Computed values

HfPt8 in I4/mmm, no. 139 was studied in r2SCAN, where its absorption cross section per unit volume of a small sphere in water from 400 to 700 nm equals 14 μm²/μm³ and its absorption cross section per unit volume of a small sphere in water from 700 to 1350 nm equals 3.7 μm²/μm³.

Within r2SCAN, YAu3Al3 in P21/m, no. 11 is found to have an absorption cross section per unit volume of a small sphere in water from 400 to 700 nm of 15 μm²/μm³ and an absorption cross section per unit volume of a small sphere in water from 700 to 1350 nm of 5.5 μm²/μm³.

Within r2SCAN, Sc5Ni4Ge6 in Immm, no. 71 is found to have an absorption cross section per unit volume of a small sphere in water from 400 to 700 nm of 13 μm²/μm³ and an absorption cross section per unit volume of a small sphere in water from 700 to 1350 nm of 4.6 μm²/μm³.

Within r2SCAN, Y3P2Te in P-3m1 is found to have an absorption cross section per unit volume of a small sphere in water from 400 to 700 nm of 8.4 μm²/μm³ and an absorption cross section per unit volume of a small sphere in water from 700 to 1350 nm of 13 μm²/μm³.

Within r2SCAN, V2FeB2 in Immm, no. 71 is found to have an absorption cross section per unit volume of a small sphere in water from 400 to 700 nm of 12 μm²/μm³ and an absorption cross section per unit volume of a small sphere in water from 700 to 1350 nm of 4.4 μm²/μm³.

MgIn2Sn in P4/mmm, no. 123 was studied in r2SCAN, where its absorption cross section per unit volume of a small sphere in water from 400 to 700 nm equals 5.1 μm²/μm³ and its absorption cross section per unit volume of a small sphere in water from 700 to 1350 nm equals 1.3 μm²/μm³.

VPN3 in Amm2, no. 38 was studied in r2SCAN, where its absorption cross section per unit volume of a small sphere in water from 400 to 700 nm equals 12 μm²/μm³ and its absorption cross section per unit volume of a small sphere in water from 700 to 1350 nm equals 2.9 μm²/μm³.

VRh in Cmmm, no. 65 was studied in r2SCAN, where its absorption cross section per unit volume of a small sphere in water from 400 to 700 nm equals 7.2 μm²/μm³ and its absorption cross section per unit volume of a small sphere in water from 700 to 1350 nm equals 2.5 μm²/μm³.

Within r2SCAN, Pd4AgZn5 in P4/mmm, no. 123 is found to have an absorption cross section per unit volume of a small sphere in water from 400 to 700 nm of 29 μm²/μm³ and an absorption cross section per unit volume of a small sphere in water from 700 to 1350 nm of 3.3 μm²/μm³.

Within r²SCAN+rVV10, AsTe in Fm-3m, no. 225 is found to have an absorption cross section per unit volume of a small sphere in water from 400 to 700 nm of 2.6 μm²/μm³ and an absorption cross section per unit volume of a small sphere in water from 700 to 1350 nm of 0.37 μm²/μm³.

Within r2SCAN, LiMgPdSn-type MnFeCoSi is found to have an absorption cross section per unit volume of a small sphere in water from 400 to 700 nm of 15 μm²/μm³ and an absorption cross section per unit volume of a small sphere in water from 700 to 1350 nm of 6.1 μm²/μm³.

PdCuAl3 in P3m1, no. 156 was studied in r2SCAN, where its absorption cross section per unit volume of a small sphere in water from 400 to 700 nm equals 13 μm²/μm³ and its absorption cross section per unit volume of a small sphere in water from 700 to 1350 nm equals 7.9 μm²/μm³.

TiFe4P2 in P42/mnm, no. 136 was studied in r2SCAN, where its absorption cross section per unit volume of a small sphere in water from 400 to 700 nm equals 14 μm²/μm³ and its absorption cross section per unit volume of a small sphere in water from 700 to 1350 nm equals 5.0 μm²/μm³.

Within r²SCAN+rVV10, Zr2Te2Se in P-3m1, no. 164 is found to have an absorption cross section per unit volume of a small sphere in water from 400 to 700 nm of 13 μm²/μm³ and an absorption cross section per unit volume of a small sphere in water from 700 to 1350 nm of 8.4 μm²/μm³.

Within r2SCAN, HfTiSbAs in P63mc, no. 186 is found to have an absorption cross section per unit volume of a small sphere in water from 400 to 700 nm of 13 μm²/μm³ and an absorption cross section per unit volume of a small sphere in water from 700 to 1350 nm of 5.8 μm²/μm³.

Within r2SCAN, Ni3RhGe4 in Pm, no. 6 is found to have an absorption cross section per unit volume of a small sphere in water from 400 to 700 nm of 13 μm²/μm³ and an absorption cross section per unit volume of a small sphere in water from 700 to 1350 nm of 4.7 μm²/μm³.